{"formula": "CuSiON", "sg": "Cmce", "case": "(131) surface", "xc": "r²SCAN", "surface energy per unit area [J/m²]": 1.5}